First-principles data

Q: What does DFT-r2SCAN give for Ni_i in 4H-SiC (P63mc) (4H polytype, charge 0, atom: Si with 4 C at 1.86 to 1.97 Å and 1 Ni at 2.26 Å, 2.3 Å from the defect)?
A: The Bader charge of Si (ground state) is 2.73 e and the change in the Bader charge of Si (from the perfect crystal) is -0.04 e.